Computed values

| Formula | Symmetry | Case | Theory | Remark | Result |
|---|---|---|---|---|---|
| α-aluminum oxide | #167 | hydrogen–yttrium defect pair (H$_{\mathrm{i}}$–Y$_{\mathrm{Al}}$), charge -1, atom: O with 3 Al at 1.82 to 1.93 Å and 1 Y at 2.10 Å, 2.1 Å from the defect | HSE06 ΔSCF on r2SCAN geometries | such values missed their lab check | O 1s XPS chemical shift relative to the defect-free host -0.84 eV |
| indium zinc oxide (amorphous, 1 In per 3 Zn) | - | O atom (of a hydroxyl; neighbours Zn at 1.92 Å (which has 4 O), Zn at 2.13 Å (4 O); H at 0.967 Å; 0.97 Å from the defect) at interstitial H (charge -1; as a hydroxyl; nearest metals Zn at 2.5 Å, Zn at 2.6 Å, Zn at 2.7 Å, Zn at 2.7 Å and In at 2.9 Å) | LAK ΔSCF on r2SCAN geometries | a learned potential made the glass; it may ionize in a larger cell; metals trap two of the electrons, and in HSE06 such forms are almost never as stable as charge +1; includes a lasting rearrangement of the glass; without the cell's charged background, about 0.2 eV higher per unit of positive charge | O 1s core-level shift (CLS) from the mean O binding energy in the pristine film 0.67 eV |
| amorphous Al$_{2}$O$_{3}$ film on amorphous InGaZn$_{4}$O$_{7}$ | - | O atom (bonded to 3 Zn at 1.97 to 2.10 Å and 1 In at 2.10 Å; 2.9 Å from the defect's centre; 2.9 Å into the amorphous InGaZn4O7 from the interface) at an O vacancy with added N (charge -1; 2.1 Å into the amorphous InGaZn4O7 from the interface) in a stack | PBEsol ΔSCF on HSE06 geometries | atoms' shifts narrowly missed their lab check; one small model of the interface | O 1s binding energy shift with respect to the same atom without the defect -0.58 eV; O 1s chemical shift due to initial-state effects, relative to the same atom in the defect-free system -0.49 eV; final-state contribution to the O 1s core-level shift relative to the same atom without the defect -0.09 eV |
| amorphous In-Ga-Zn-O (In:Ga:Zn = 5:1:6) | - | O atom (of a hydroxyl; neighbours Zn at 2.11 Å (which has 5 O), In at 2.15 Å (5 O); H at 0.968 Å; 0.97 Å from the defect) at interstitial H (charge -1; as a hydroxyl; nearest metals In at 2.7 Å, Zn at 2.7 Å, Ga at 2.8 Å, Zn at 2.8 Å and Zn at 3.3 Å) | HSE06 ΔSCF on r2SCAN geometries | a learned potential made the glass; it may ionize in a larger cell; metals trap two of the electrons, and in HSE06 such forms are almost never as stable as charge +1; without the cell's charged background, about 0.2 eV higher per unit of positive charge | O 1s core-level shift (CLS) from the mean O binding energy in the pristine film -0.04 eV |
| hydroxylated monoclinic ZrO2(-111), with 4.5 bridging OH per nm² | - | O atom (bonded to O and 3 Zr of the surface) of adsorbed atomic O, coverage 0.75 per nm² | HSE06 ΔSCF on r2SCAN+rVV10 geometries | not checked against measurements; a bond of the surface opens; less sure, as electrons probably drifted into a level that the hole pulls down | O 1s BE shift from O with 2 bonded H neighbors in H$_{2}$O vapor -2.90 eV |
| amorphous In-Ga-Zn oxide (In:Ga:Zn = 3:1:2) | - | hydroxyl's O at an O vacancy holding two H (charge +2) | LAK ΔSCF on r2SCAN geometries | a learned potential made the glass; without the cell's charged background, about 0.2 eV higher per unit of positive charge; some sites include a lasting rearrangement of the glass | average O 1s chemical shift from the mean oxygen binding energy in the defect-free film (7 sites) 1.61 eV; O 1s chemical shift with respect to the average O 1s binding energy in the defect-free film, lowest of 7 sites 1.31 eV; maximum ΔE$_{B}$(O 1s) over 7 sites, referenced to the mean for O in the defect-free film 2.25 eV |
| hydroxyl-terminated monoclinic HfO$_{2}$ (-111) (terminal OH: 2.3 nm⁻², bridging OH: 2.3 nm⁻², H$_{2}$O: 2.3 nm⁻²) | - | O atom (bonded to H and C; donating an H bond to O) of intact adsorbed HCOOH, θ = 0.76 nm⁻² | HSE06 ΔSCF on r2SCAN+rVV10 geometries | not checked against measurements; at best metastable, as a reacted form is lower | change in oxygen 1s binding energy from that of oxygen bonded to hydrogen and carbon in HCOOH vapor -2.54 eV |
| hexagonal lanthana | - | hydrogen–yttrium defect pair (H$_{\mathrm{i}}$–Y$_{\mathrm{La}}$), charge +1, atom: O with 1 H at 0.98 Å, 5 La at 2.71 to 2.93 Å, 1 O at 2.87 Å and 1 Y at 3.09 Å, 1.0 Å from the defect | HSE06 ΔSCF on r2SCAN geometries | such values missed their lab check | O 1s core-level shift relative to the same site in the perfect crystal 2.78 eV; O 1s binding energy minus its site-averaged value in the defect-free lattice 2.52 eV |
| amorphous In-Ga-Zn-O (In:Ga:Zn = 4:1:1) | - | O atom (neighbours Ga at 1.91 Å (which has 3 O), In at 2.20 Å (6 O), In at 2.22 Å (5 O), In at 2.31 Å (6 O); 2.61 Å from the defect) at an O vacancy with one H 3.5 Å away (charge -1; as H on metal; the missing O was bonded to 2 In and 1 Ga; the metals nearest to the vacant site are In at 1.7 Å, In at 1.8 Å, In at 2.1 Å, In at 3.0 Å and In at 3.6 Å) | HSE06 ΔSCF on r2SCAN geometries | not checked against measurements; a learned potential made the glass; it may ionize in a larger cell; metals trap two of the electrons, and in HSE06 such forms are almost never as stable as charge +1; without the cell's charged background, about 0.2 eV higher per unit of positive charge | O 1s core-level shift (CLS) from the mean O binding energy in the pristine film 0.13 eV |
| amorphous In-Ga-Zn-O (In:Ga:Zn = 1:4:1) | - | O atom (neighbours Ga at 1.82 Å (which has 4 O), Ga at 1.87 Å (5 O), Ga at 2.03 Å (5 O); 2.81 Å from the defect) at an O vacancy (charge 0; the missing O was bonded to 1 In and 2 Ga; nearest metals Ga at 1.8 Å, In at 1.8 Å, Ga at 2.6 Å, Ga at 3.3 Å and Ga at 3.3 Å) | LAK ΔSCF on r2SCAN geometries | not checked against measurements; a learned potential made the glass | O 1s core-level shift (CLS) from the mean O binding energy in the pristine film -0.26 eV |
| amorphous In-Ga-Zn oxide (In:Ga:Zn = 1:3:2) | - | hydroxyl's O at interstitial H (charge +1) | LAK ΔSCF on r2SCAN geometries | a learned potential made the glass; without the cell's charged background, about 0.2 eV higher per unit of positive charge; some sites include a lasting rearrangement of the glass | average O 1s chemical shift from the mean oxygen binding energy in the defect-free film (35 sites) 1.56 eV; O 1s chemical shift with respect to the average O 1s binding energy in the defect-free film, lowest of 35 sites 0.65 eV; maximum ΔE$_{B}$(O 1s) over 35 sites, referenced to the mean for O in the defect-free film 2.43 eV; average O 1s chemical shift for oxygen bonded to 2 Ga (3 sites, relative to the mean oxygen binding energy in the defect-free film) 1.97 eV; O 1s XPS binding energy shift from the oxygen average of the defect-free film, mean of the 5 sites coordinated to 1 Ga and 1 Zn 1.51 eV; O 1s XPS binding energy shift from the oxygen average of the defect-free film, mean of the 3 sites coordinated to 1 Ga and 2 Zn 1.91 eV |
| amorphous Ga-Zn oxide (Ga:Zn = 5:1) | - | O atom (neighbours Ga at 1.88 Å (which has 5 O), Ga at 1.90 Å (4 O), Ga at 1.98 Å (6 O), Zn at 2.48 Å (4 O); 2.59 Å from the defect) at interstitial H (charge -1; as H on metal; nearest metals Zn at 1.7 Å, Ga at 1.7 Å, Zn at 2.5 Å, Ga at 2.9 Å and Ga at 3.1 Å) | LAK ΔSCF on r2SCAN geometries | not checked against measurements; a learned potential made the glass; usually not the lowest form at this charge; without the cell's charged background, about 0.2 eV higher per unit of positive charge | O 1s core-level shift (CLS) from the mean O binding energy in the pristine film -1.11 eV |
| indium zinc oxide (amorphous, 1 In per 1 Zn) | - | O atom (of a hydroxyl; neighbours Zn at 1.98 Å (which has 4 O), In at 2.15 Å (5 O), Zn at 2.20 Å (4 O); H at 1.004 Å; 1.0 Å from the defect) at interstitial H (charge +1; as a hydroxyl; nearest metals Zn at 2.5 Å, Zn at 2.5 Å, In at 2.6 Å, Zn at 2.9 Å and Zn at 2.9 Å) | LAK ΔSCF on r2SCAN geometries | a learned potential made the glass; without the cell's charged background, about 0.2 eV higher per unit of positive charge | O 1s core-level shift (CLS) from the mean O binding energy in the pristine film 2.00 eV |
| amorphous HfO$_{2}$ film on amorphous In$_{2}$O$_{3}$ | - | O atom (bonded to 1 H at 1.02 Å and 3 In at 2.17 to 2.26 Å; bonded to the added H; 3.4 Å into the amorphous In2O3 from the interface) at an O vacancy with added 2 H (charge +4; 5.2 Å into the amorphous In2O3 from the interface) in a stack | HSE06 ΔSCF | atoms' shifts narrowly missed their lab check; one small model of the interface; includes a wider rearrangement of the stack; an unsure alignment; the passivant doesn't stay bonded at the defect | O 1s binding energy shift relative to the average inside the defect-free amorphous In$_{2}$O$_{3}$ 1.37 eV |
| bare TiN(100) surface | - | O atom (bonded to C, and to Ti of the surface) of intact adsorbed HCHO, θ = 0.86 nm⁻² | RPBE ΔSCF on r2SCAN+rVV10 geometries | not checked against measurements | O 1s BE shift (after adding the work function of the surface without adsorbates, reference: O attached to C in HCHO vapor) -6.32 eV |
| amorphous In-Zn oxide (In:Zn = 2:1) | - | O atom (neighbours Zn at 1.98 Å (which has 4 O), Zn at 2.00 Å (4 O), Zn at 2.16 Å (4 O), In at 2.20 Å (5 O); 1.61 Å from the defect) at an O vacancy (charge +2; the missing O was bonded to 1 In and 3 Zn; nearest metals Zn at 1.8 Å, Zn at 2.0 Å, In at 2.7 Å, Zn at 2.7 Å and In at 3.3 Å) | r2SCAN ΔSCF | not checked against measurements; a learned potential made the glass; without the cell's charged background, about 0.2 eV higher per unit of positive charge | O 1s core-level shift (CLS) from the mean O binding energy in the pristine film 0.74 eV |
| o-Hf$_{0.5}$Zr$_{0.5}$O$_{2}$(100) on a-SiO$_{2}$ | - | O atom (bonded to 1 Si at 1.61 Å and 1 Hf at 2.15 Å with an angle of 125°; 6.3 Å from the defect's centre; 0.7 Å into the amorphous SiO2 from the interface) at interstitial H (charge -1; 0.4 Å into the amorphous SiO2 from the interface) in a stack | PBEsol ΔSCF on HSE06 geometries | atoms' shifts narrowly missed their lab check; one small model of the interface; the alloy is an ordered stand-in; includes this model's interface dipole | O 1s BE shift with respect to the mean line of pristine o-Hf$_{0.5}$Zr$_{0.5}$O$_{2}$ -0.45 eV; ΔE$_{IS}$(O 1s) relative to the mean line in defect-free o-Hf$_{0.5}$Zr$_{0.5}$O$_{2}$ -1.13 eV; final-state relaxation contribution to the O 1s binding energy shift relative to the average for atoms inside pristine orthorhombic Hf$_{0.5}$Zr$_{0.5}$O$_{2}$ 0.68 eV |
| amorphous In-Ga-Zn oxide (In:Ga:Zn = 1:3:6) | - | O atom (of those within 4 Å) whose 1s level changes most at an O vacancy (charge +2) | HSE06 ΔSCF on r2SCAN geometries | not checked against measurements; a learned potential made the glass; without the cell's charged background, about 0.2 eV higher per unit of positive charge; some sites aren't minima in HSE06; most sites include a lasting rearrangement of the glass | average O 1s chemical shift from the mean oxygen binding energy in the defect-free film (37 sites) 0.37 eV; O 1s chemical shift with respect to the average O 1s binding energy in the defect-free film, lowest of 37 sites -0.92 eV; maximum ΔE$_{B}$(O 1s) over 37 sites, referenced to the mean for O in the defect-free film 1.23 eV; O 1s XPS binding energy shift from the oxygen average of the defect-free film, mean of the 4 sites coordinated to 2 Ga and 1 Zn 0.39 eV; O 1s XPS binding energy shift from the oxygen average of the defect-free film, mean of the 3 sites coordinated to 2 Ga and 2 Zn 1.06 eV; O 1s XPS binding energy shift from the oxygen average of the defect-free film, mean of the 3 sites coordinated to 1 Ga and 2 Zn -0.24 eV |
| Ge(100)-(2×1), with one H on each dimer atom | - | O atom (in HO3Ru; bonded to Ru) of reacted RuO4 (split into GeHO3Ru (with GeH from the slab, on Ge) and O (on Ge)), coverage 0.78 per nm² | HSE06 ΔSCF on r2SCAN+rVV10 geometries | not checked against measurements; other products may be lower; less sure, as electrons probably drifted into a level that the hole pulls down | O 1s binding energy shift relative to O bonded to Ru in gas-phase RuO$_{4}$ -4.28 eV |
| indium gallium oxide (amorphous, 1 In per 1 Ga) | - | O atom (neighbours Ga at 1.84 Å (which has 4 O), In at 2.11 Å (3 O), In at 2.13 Å (5 O); 1.97 Å from the defect) at an O vacancy with one H 3.4 Å away (charge -1; as H on metal; the missing O was bonded to 3 In and 1 Ga; the metals nearest to the vacant site are In at 1.5 Å, In at 2.0 Å, Ga at 2.2 Å, In at 3.3 Å and Ga at 3.6 Å) | r2SCAN ΔSCF | not checked against measurements; a learned potential made the glass; metals trap two of the electrons, and in HSE06 such forms are almost never as stable as charge +1; without the cell's charged background, about 0.2 eV higher per unit of positive charge | O 1s core-level shift (CLS) from the mean O binding energy in the pristine film -0.28 eV |
| clean Mo(110) | - | O atom (bonded to 3 Mo of the surface; one of 2 alike) of reacted SO2 (split into 2 × O (on Mo) and S (on Mo)), θ = 0.89 nm⁻² | RPBE ΔSCF on r2SCAN+rVV10 geometries | not checked against measurements; other products may be lower | O 1s BE shift (after adding the work function of the surface without adsorbates, reference: O attached to S in SO$_{2}$ vapor) -5.03 eV |
| amorphous InGaZnO$_{4}$ | - | O atom (neighbours In at 2.07 Å (which has 5 O), Zn at 2.08 Å (4 O), In at 2.12 Å (5 O); 2.0 Å from the defect) at an O vacancy with one H 3.5 Å away (charge -1; as H on metal; the missing O was bonded to 3 In and 1 Zn; the metals nearest to the vacant site are Zn at 1.5 Å, Zn at 1.7 Å, Zn at 1.8 Å, Zn at 2.4 Å and Zn at 3.2 Å) | LAK ΔSCF on r2SCAN geometries | not checked against measurements; a learned potential made the glass; metals trap two of the electrons, and in HSE06 such forms are almost never as stable as charge +1; includes a lasting rearrangement of the glass; without the cell's charged background, about 0.2 eV higher per unit of positive charge | O 1s core-level shift (CLS) from the mean O binding energy in the pristine film -1.29 eV |
| amorphous In-Ga-Zn-O (In:Ga:Zn = 5:1:3) | - | O atom (neighbours Ga at 1.83 Å (which has 4 O), In at 2.07 Å (6 O), In at 2.17 Å (4 O), In at 2.37 Å (6 O); 3.84 Å from the defect) at an O vacancy holding one H (charge -1; as H on metal; the missing O was bonded to 2 In and 2 Zn; nearest metals Zn at 1.7 Å, Zn at 2.0 Å, In at 2.3 Å, In at 2.4 Å and Ga at 3.5 Å) | r2SCAN ΔSCF | not checked against measurements; a learned potential made the glass; it may ionize in a larger cell; metals trap two of the electrons, and in HSE06 such forms are almost never as stable as charge +1; without the cell's charged background, about 0.2 eV higher per unit of positive charge | O 1s core-level shift (CLS) from the mean O binding energy in the pristine film 0.02 eV |
| Al2O3 on Si(001) | - | O atom (bonded to 2 Si at 1.74 to 1.75 Å and 1 Al at 2.05 Å; 3.2 Å from the defect's centre; 0.1 Å into the amorphous Al2O3 from the interface) at an O vacancy (charge +2; 2.8 Å into the amorphous Al2O3 from the interface) in a stack | r2SCAN ΔSCF on HSE06 geometries | atoms' shifts narrowly missed their lab check; one small model of the interface; includes a wider rearrangement of the stack; not converged with the cell's size | O 1s binding energy shift relative to the average inside the defect-free amorphous Al$_{2}$O$_{3}$ 1.18 eV |